- YSiTe3 [R-3]: DFT-HSE06 theoretical minimum direct energy gap 1.83 eV
- Na2Ti2O4(OH)2·H2O [P2]: r2SCAN+rVV10 mean atomic volume 9.5 Å³/atom
- ZrTiAs [I4/mmm]: DFT-r2SCAN theoretical bandgap energy 0.00 eV
- YAgBi2 [P4/nmm]: r2SCAN+rVV10 magnetic moment 0.00 μB/atom
- Pt2Al [Pnma]: r2SCAN+rVV10, for the best-conducting or the mean polarisation lowest plasmon resonance energy (max-conductivity or avg. polarization) 22.75 eV
- Li4CuCl5 [Cmmm]: DFT-HSE06 theoretical minimum direct energy gap 4.27 eV
- CsLa2Te3 [R3m]: phonons alone in PBEsol, at 300 K electron MFP at 300 K 5.5 nm
- LuRh3B2 [P6/mmm]: DFT-r2SCAN magnetic moment 0.00 μB/atom
- ScAuSi [P-6m2]: DFT-r2SCAN calculated density 8.46 g/cc, atomization energy per atom 4.84 eV atom⁻¹, Fermi-level density of states 0.116 per eV per atom
- LaMgPd [P-62m]: DFT-PBEsol lowest principal resistivity ρ_min at 300 K (phonon scattering only) 43.87 uOhm cm, ratio of the largest to the smallest principal resistivity 1.59, electron-phonon resistivity at 77 K in the Ziman approximation 11.98 uOhm cm, phonon-limited (1/ρ)(dρ/dT) at T = 300 K 0.346 % per K, τ_Drude(300 K) 9.3 fs, DFT-PBEsol intraband plasma frequency 3.00 eV
- MnSn2F6 [Ccc2]: DFT-r2SCAN maximum atomic magnetic moment μ_max 4.24 Bohr magnetons, magnetisation μ_0M 0.00 T, energy advantage of parallel spin alignment over the best alternative arrangement -10 meV per magnetic atom
- ScO(OH) [R3m]: r2SCAN+rVV10 calculated density 3.11 g/cc, atomization energy per atom 5.88 eV atom⁻¹; vs expt.: ScO(OH) (orthorhombic, Cmcm): density 3020 kg/m³